{"formula": "LaHfO", "sg": "P4/nmm", "xc": "r²SCAN", "E_f [eV atom⁻¹]": -1.79}
{"formula": "rhombohedral aluminum carbide", "sg": "R-3m", "measured": "formation enthalpy = -51.6 kcal/mol (298 K)", "xc": "r2SCAN+rVV10", "E_f [eV atom⁻¹]": -0.23}